Simulation summary

Within DFT (PBEsol), the (010) surface of Sc4AuSe3 (scandium gold selenide) (P2/c) (7.7 Å thick) is found to have a WF of 3.55 eV.
Within r2SCAN meta-GGA, the (001) surface of Nb6Mo5Mn intermetallic (Immm) (20.2 Å thick) is found to have a WF of 4.54 eV.